First-principles data

splitting of CHCCHCC* into co-products CHCCH* and C2* on the (110) face of molybdenum | RPBE//rev-vdW-DF2 (remark: the barrier may be too low, as DFT didn't follow the whole path) | activation barrier from the adsorbed reactant 1.02 eV
splitting of CH2NH* into co-products CH2* and NH* on the (10-15) face of ruthenium | r2SCAN+rVV10//rev-vdW-DF2 (remark: the same calculation in rev-vdW-DF2 missed its lab check) | activation barrier from the adsorbed reactant 1.29 eV | energy of the transition state relative to the gas-phase reactant -1.31 eV
surface reaction CCHCHCHCC_ads → CCHCHCHC_ads + C_ads over Rh(111) | optB88-vdW//rev-vdW-DF2 (remark: the same calculation in rev-vdW-DF2 missed its lab check) | activation barrier from the adsorbed reactant 0.92 eV